| compound | space group | theory | result |
|---|---|---|---|
| La6PSe2S3 | #12 | r2SCAN+rVV10 | interband imaginary permittivity ε″ at 3 eV 3.5; interband imaginary permittivity ε″ at 5 eV 5.4 |
| Ta3Ru4Sn | #47 | r2SCAN | interband imaginary permittivity ε″ at 0.5 eV 27; interband imaginary permittivity ε″ at 0.75 eV 15; interband imaginary permittivity ε″ at 1 eV 21; interband imaginary permittivity ε″ at 1.25 eV 22; interband imaginary permittivity ε″ at 1.5 eV 21; interband imaginary permittivity ε″ at 2 eV 25 |
| YbMg2Cu9 | P63/mmc | r2SCAN | interband imaginary permittivity ε″ at 3 eV 7.2; interband imaginary permittivity ε″ at 5 eV 4.6 |
| YScHf2P4 | #10 | r2SCAN | interband imaginary permittivity ε″ at 0.5 eV 10; interband imaginary permittivity ε″ at 0.75 eV 8.0; interband imaginary permittivity ε″ at 1 eV 5.6; interband imaginary permittivity ε″ at 1.25 eV 5.2; interband imaginary permittivity ε″ at 1.5 eV 5.8; interband imaginary permittivity ε″ at 2 eV 7.0 |
| BaZn2Sn2 | #139 | r2SCAN | interband imaginary permittivity ε″ at 0.5 eV 56; interband imaginary permittivity ε″ at 0.75 eV 30; interband imaginary permittivity ε″ at 1 eV 18; interband imaginary permittivity ε″ at 1.25 eV 23; interband imaginary permittivity ε″ at 1.5 eV 21; interband imaginary permittivity ε″ at 2 eV 20 |
| TiCuZn6 | #123 | r2SCAN | interband imaginary permittivity ε″ at 3 eV 15; interband imaginary permittivity ε″ at 5 eV 8.5 |
| MgAuZn2 | #63 | r2SCAN | interband imaginary permittivity ε″ at 3 eV 7.7; interband imaginary permittivity ε″ at 5 eV 3.1 |
| Zr5Ga6 | #65 | r2SCAN | interband imaginary permittivity ε″ at 3 eV 12; interband imaginary permittivity ε″ at 5 eV 11 |
| Sc4RuInGa2 | #166 | r2SCAN | interband imaginary permittivity ε″ at 3 eV 18; interband imaginary permittivity ε″ at 5 eV 8.8 |
| Cu7Ag | #12 | r2SCAN | interband imaginary permittivity ε″ at 3 eV 6.5; interband imaginary permittivity ε″ at 5 eV 6.5 |
| TmCo2B2C | #139 | r2SCAN | interband imaginary permittivity ε″ at 0.5 eV 26; interband imaginary permittivity ε″ at 0.75 eV 41; interband imaginary permittivity ε″ at 1 eV 35; interband imaginary permittivity ε″ at 1.25 eV 32; interband imaginary permittivity ε″ at 1.5 eV 29; interband imaginary permittivity ε″ at 2 eV 27 |
| LaRh3Sn2 | #191 | r2SCAN | interband imaginary permittivity ε″ at 3 eV 9.3; interband imaginary permittivity ε″ at 5 eV 8.3 |